When the etch step (*O)SiF3 + NF3(g) → *ONF2 + SiF4(g) (NF3 breaking the last Si-O back bond; once the site has reacted with 1 HF) on amorphous SiO2 with 4.1 F per nm² (at the Si that starts bonded to F at 1.56, F at 1.57, F at 1.57 and O at 1.61 Å, whose 1.61 Å bond breaks, 1.45 nm² cell) is calculated with rev-vdW-DF2//r2SCAN+rVV10 (remark: r2SCAN+rVV10 missed its lab check on barriers; a lower path may exist; one patch of a glass that a learned potential made; one site of one small amorphous model; the surface is metastable, as it has a lower form), the activation energy from the adsorbed state is 1.81 eV, the relative TS energy (separated reactants = 0) is 1.67 eV, the reverse barrier from the adsorbed products is 2.09 eV and the maximum energy increase from any state to any later state along the reaction path, counting desorption is 1.81 eV.